First-principles data

Compound & Symmetry & Case & Functional & Remark & Magnetization M [μB per atom] \\
\hline
USbBi & P4/nmm & - & LDA & - & 0.0 \\
NpSi$_{2}$ & C2/c & +1% (010) biaxial strain & N12 & - & 0.0 \\
VSe & P6$_{3}$/mmc & (10-10) biaxial strain, ε$_{∥}$ = +2.4%, ε$_{⊥}$ = 0 & HSE06 & not the ground state & 1.5 \\
Pt$_{7}$CoSi$_{2}$ & I4/mmm & - & MS0 & - & 0.3 \\
Ag$_{3}$Ti$_{2}$ & I4/mmm & - & r²SCAN & - & 0.4 \\
TiCoCu & I4mm & +0.8% biaxial strain in the (001) plane & r²SCAN & - & 0.2 \\
FeF$_{4}$ & I-42m & - & rVV10 & - & 0.8 \\
IrBaK$_{2}$O$_{4}$ & I-4m2 & -1% (001) biaxial strain & HSE06 & - & 0.0 \\